Computed values

compound	case	method	remark	Hf 4f7/2 relative binding energy (substrate line set to zero) [eV]	ΔBE_initial(Hf 4f7/2) vs. substrate peak [eV]	relaxation contribution to the Hf 4f7/2 chemical shift with respect to the substrate peak [eV]
fluorinated monoclinic HfO2(001), with 7.6 bridging F per nm²	surface Hf atom (bonded to 4 O and 2 F, and to F of the adsorbate; 0.9 Å below the adsorbate-free surface's top heavy atom) beside reacted HF (split into F (on Hf) and H (on O)), coverage 0.95 per nm²	r2SCAN ΔSCF on r2SCAN+rVV10 geometries	its lab check passed, but had no case like this; one of several forms of this termination; the surface is metastable, as it has a lower form; other products may be lower; less sure for a transition metal in a compound	0.50	0.00	0.50